DFT results

[r²SCAN] Y2CrAuC (space group P4/mmm, tetragonal): modulus of the Cr atomic spin moment with SO coupling = 2.33 μB, modulus of the C atomic spin moment with SO coupling = 0.23 μB, total spin moment (SOC included) = 2.53 μB per formula unit
[r²SCAN+rVV10] Rb4Ce3USe8 (space group R-3m): modulus of the Ce atomic spin moment with SO coupling = 1.03 μB, modulus of the U atomic spin moment with SO coupling = 2.51 μB, total spin moment (SOC included) = 5.86 μB per formula unit